Simulation summary

formula, symmetry, system, theory, remark, result
Cr3Si-type AlNb₃, -, -, TASK, not checked against measurements; the lattice has imaginary phonons at 295 K in one or more functionals, "ballistic conductance per unit area across the (001) plane 0.898 ×10¹⁵ S/m²; ballistic conductance per unit area across the (110) plane 0.954 ×10¹⁵ S/m²; ballistic conductance per unit area across the (111) plane 0.969 ×10¹⁵ S/m²; ⟨G/A⟩ in the ballistic limit, averaged over all plane normals 0.947 ×10¹⁵ S/m²"
AsLa₅Pb₃, P6₃/mcm, r2SCAN structure, HSE06, "its Fermi surface is small, so slight doping could change this greatly; this method found a gap on its coarse mesh, which may be false", ballistic conductance per unit area across the (0001) plane 0.0226 ×10¹⁵ S/m²; ballistic conductance per unit area across the (101̄0) plane 0.0175 ×10¹⁵ S/m²; ballistic conductance per unit area across the (112̄0) plane 0.0177 ×10¹⁵ S/m²; ballistic conductance per unit area across the (101̄1) plane 0.0207 ×10¹⁵ S/m²
La₃N₆V₂, I4/mmm, r2SCAN structure, HSE06, -, ballistic conductance per unit area across the (001) plane 0.0312 ×10¹⁵ S/m²; ballistic conductance per unit area across the (100) plane 0.262 ×10¹⁵ S/m²; ballistic conductance per unit area across the (110) plane 0.279 ×10¹⁵ S/m²; ballistic conductance per unit area across the (101) plane 0.257 ×10¹⁵ S/m²; ballistic conductance per unit area across the (111) plane 0.276 ×10¹⁵ S/m²
BaRh2Ge2, I4/mmm, r2SCAN structure, r2SCAN + SOC, -, ballistic conductance per unit area across the (001) plane 0.267 ×10¹⁵ S/m²; ballistic conductance per unit area across the (100) plane 0.204 ×10¹⁵ S/m²; ballistic conductance per unit area across the (110) plane 0.208 ×10¹⁵ S/m²; ballistic conductance per unit area across the (101) plane 0.230 ×10¹⁵ S/m²; ballistic conductance per unit area across the (111) plane 0.219 ×10¹⁵ S/m²
Au₂Ca, Imma, "r2SCAN structure, axes a < b < c", r2SCAN + SOC, -, ballistic conductance per unit area across the (001) plane 0.473 ×10¹⁵ S/m²; ballistic conductance per unit area across the (100) plane 0.516 ×10¹⁵ S/m²; ballistic conductance per unit area across the (010) plane 0.361 ×10¹⁵ S/m²; ballistic conductance per unit area across the (110) plane 0.508 ×10¹⁵ S/m²; ballistic conductance per unit area across the (101) plane 0.512 ×10¹⁵ S/m²; ballistic conductance per unit area across the (011) plane 0.421 ×10¹⁵ S/m²
CaCu4In, F-43m, -, r²SCAN, not checked against measurements, "ballistic conductance per unit area across the (001) plane 0.602 ×10¹⁵ S/m²; ballistic conductance per unit area across the (110) plane 0.654 ×10¹⁵ S/m²; ballistic conductance per unit area across the (111) plane 0.647 ×10¹⁵ S/m²; ⟨G/A⟩ in the ballistic limit, averaged over all plane normals 0.636 ×10¹⁵ S/m²"
alpha-Cr₂Ti, -, -, r2SCAN + SOC, not checked against measurements, "ballistic conductance per unit area across the (001) plane 0.558 ×10¹⁵ S/m²; ballistic conductance per unit area across the (110) plane 0.570 ×10¹⁵ S/m²; ballistic conductance per unit area across the (111) plane 0.568 ×10¹⁵ S/m²; ⟨G/A⟩ in the ballistic limit, averaged over all plane normals 0.569 ×10¹⁵ S/m²"
AlB₄Lu, Pbam, "r2SCAN structure, axes c < a < b", r²SCAN, -, ballistic conductance per unit area across the (111) plane 0.411 ×10¹⁵ S/m²
skutterudite BaRu₄Sb₁₂, -, r2SCAN structure, GGA-PBEsol, -, ballistic conductance per unit area across the (001) plane 0.133 ×10¹⁵ S/m²; ballistic conductance per unit area across the (110) plane 0.139 ×10¹⁵ S/m²; ballistic conductance per unit area across the (111) plane 0.142 ×10¹⁵ S/m²
Pd2Sb, Cmc21, "r2SCAN structure, axes a < c < b", r²SCAN, -, ballistic conductance per unit area across the (001) plane 0.257 ×10¹⁵ S/m²; ballistic conductance per unit area across the (100) plane 0.284 ×10¹⁵ S/m²; ballistic conductance per unit area across the (010) plane 0.260 ×10¹⁵ S/m²; ballistic conductance per unit area across the (110) plane 0.284 ×10¹⁵ S/m²; ballistic conductance per unit area across the (101) plane 0.279 ×10¹⁵ S/m²; ballistic conductance per unit area across the (011) plane 0.261 ×10¹⁵ S/m²
Al₂Pd₅Y, I4/mmm, r2SCAN structure, r2SCAN + SOC, -, ballistic conductance per unit area across the (001) plane 0.240 ×10¹⁵ S/m²; ballistic conductance per unit area across the (100) plane 0.375 ×10¹⁵ S/m²; ballistic conductance per unit area across the (110) plane 0.422 ×10¹⁵ S/m²; ballistic conductance per unit area across the (101) plane 0.375 ×10¹⁵ S/m²; ballistic conductance per unit area across the (111) plane 0.415 ×10¹⁵ S/m²
CaGe₂Ir₂, I4/mmm, r2SCAN structure, LAK, -, ballistic conductance per unit area across the (001) plane 0.473 ×10¹⁵ S/m²; ballistic conductance per unit area across the (100) plane 0.359 ×10¹⁵ S/m²; ballistic conductance per unit area across the (110) plane 0.343 ×10¹⁵ S/m²; ballistic conductance per unit area across the (101) plane 0.377 ×10¹⁵ S/m²; ballistic conductance per unit area across the (111) plane 0.353 ×10¹⁵ S/m²
CaIn₂Pt, Cmcm, "r2SCAN structure, axes a < c < b", r²SCAN, -, ballistic conductance per unit area across the (111) plane 0.490 ×10¹⁵ S/m²
NW₂, I4₁/amd, r2SCAN structure, r2SCAN + SOC, the lattice has imaginary phonons at 295 K in one or more functionals, ballistic conductance per unit area across the (001) plane 0.686 ×10¹⁵ S/m²; ballistic conductance per unit area across the (100) plane 0.852 ×10¹⁵ S/m²; ballistic conductance per unit area across the (110) plane 0.850 ×10¹⁵ S/m²; ballistic conductance per unit area across the (101) plane 0.838 ×10¹⁵ S/m²; ballistic conductance per unit area across the (111) plane 0.844 ×10¹⁵ S/m²
Te₃Y, Cmcm, "r2SCAN structure, axes a < c < b", LAK, "without dispersion, so weakly bound layers or chains may lie too far apart", ballistic conductance per unit area across the (111) plane 0.400 ×10¹⁵ S/m²
AuCaIn, Pnma, "r2SCAN structure, axes b < a < c", r2SCAN + SOC, -, ballistic conductance per unit area across the (001) plane 0.319 ×10¹⁵ S/m²; ballistic conductance per unit area across the (100) plane 0.238 ×10¹⁵ S/m²; ballistic conductance per unit area across the (010) plane 0.381 ×10¹⁵ S/m²; ballistic conductance per unit area across the (110) plane 0.352 ×10¹⁵ S/m²; ballistic conductance per unit area across the (101) plane 0.295 ×10¹⁵ S/m²; ballistic conductance per unit area across the (011) plane 0.377 ×10¹⁵ S/m²
PSb₃Zr₅, P6₃/mcm, r2SCAN structure, GGA-PBEsol, -, ballistic conductance per unit area across the (0001) plane 0.494 ×10¹⁵ S/m²; ballistic conductance per unit area across the (101̄0) plane 0.331 ×10¹⁵ S/m²; ballistic conductance per unit area across the (112̄0) plane 0.333 ×10¹⁵ S/m²; ballistic conductance per unit area across the (101̄1) plane 0.440 ×10¹⁵ S/m²
AuCu3-type YSn3, Pm-3m, -, r²SCAN, not checked against measurements, "ballistic conductance per unit area across the (001) plane 0.841 ×10¹⁵ S/m²; ballistic conductance per unit area across the (110) plane 0.811 ×10¹⁵ S/m²; ballistic conductance per unit area across the (111) plane 0.805 ×10¹⁵ S/m²; ⟨G/A⟩ in the ballistic limit, averaged over all plane normals 0.824 ×10¹⁵ S/m²"
Mo2GaC MAX phase, P63/mmc, r2SCAN structure, GGA-PBEsol, -, ballistic conductance per unit area across the (0001) plane 0.564 ×10¹⁵ S/m²; ballistic conductance per unit area across the (101̄0) plane 0.916 ×10¹⁵ S/m²; ballistic conductance per unit area across the (112̄0) plane 0.918 ×10¹⁵ S/m²; ballistic conductance per unit area across the (101̄1) plane 0.908 ×10¹⁵ S/m²
beta1-InMg₃, -, r2SCAN structure, GGA-PBEsol, -, ballistic conductance per unit area across the (0001) plane 0.615 ×10¹⁵ S/m²; ballistic conductance per unit area across the (101̄0) plane 0.601 ×10¹⁵ S/m²; ballistic conductance per unit area across the (112̄0) plane 0.605 ×10¹⁵ S/m²; ballistic conductance per unit area across the (101̄1) plane 0.605 ×10¹⁵ S/m²
LiCu2Ge, Fm-3m, -, LAK, not checked against measurements, "ballistic conductance per unit area across the (001) plane 0.801 ×10¹⁵ S/m²; ballistic conductance per unit area across the (110) plane 0.787 ×10¹⁵ S/m²; ballistic conductance per unit area across the (111) plane 0.806 ×10¹⁵ S/m²; ⟨G/A⟩ in the ballistic limit, averaged over all plane normals 0.797 ×10¹⁵ S/m²"
GeN₂Sr₂, Cmce, "r2SCAN structure, axes a < b < c", r²SCAN, "its Fermi surface is small, so slight doping could change this greatly", ballistic conductance per unit area across the (001) plane 0.0192 ×10¹⁵ S/m²; ballistic conductance per unit area across the (100) plane 0.0350 ×10¹⁵ S/m²; ballistic conductance per unit area across the (010) plane 0.00874 ×10¹⁵ S/m²; ballistic conductance per unit area across the (110) plane 0.0319 ×10¹⁵ S/m²; ballistic conductance per unit area across the (101) plane 0.0331 ×10¹⁵ S/m²; ballistic conductance per unit area across the (011) plane 0.0153 ×10¹⁵ S/m²
CaBe2Ge2-type Pd₂Sb₂Sr, -, r2SCAN structure, r²SCAN, -, ballistic conductance per unit area across the (001) plane 0.229 ×10¹⁵ S/m²; ballistic conductance per unit area across the (100) plane 0.462 ×10¹⁵ S/m²; ballistic conductance per unit area across the (110) plane 0.473 ×10¹⁵ S/m²; ballistic conductance per unit area across the (101) plane 0.439 ×10¹⁵ S/m²; ballistic conductance per unit area across the (111) plane 0.457 ×10¹⁵ S/m²
La₃Sn₄, Cmcm, "r2SCAN structure, axes a < b < c", r²SCAN, -, ballistic conductance per unit area across the (111) plane 0.205 ×10¹⁵ S/m²